First-principles data

HSE06 gives Sr9P5N (#8) (remark: doubtful: the cell and its end members may not have kept one structure) an energy of mixing from Sr3N2 and Sr3P2 in the C2/m structure of 45.77 meV/atom.
PBEsol gives Sr3PN (Cm) (remark: doubtful: the cell and its end members may not have kept one structure) an energy of mixing from Sr3N2 and Sr3P2 in the C2/m structure of 89.35 meV/atom.